Calculated properties

Calculations on B on Ge's site next to a vacancy of Si in zinc-blende SiGe (space group F-43m) (an ordered alloy, charge 0, spin 1/2, about Cs symmetry, nucleus: Ge with 3 Si at 2.41 to 2.48 Å, 3.69 Å from the atom with the most spin, mean of 2 alike) with PBEsol on HSE06 geometries (remark: rough, as it's sensitive to the k-mesh; the isotropic part lacks core polarization) yield a ⁷³Ge Fermi contact hyperfine interaction of -32.1 MHz and a uniaxial part (A∥ − A_iso)/2 of the Ge-73 hyperfine tensor of -1.98 MHz.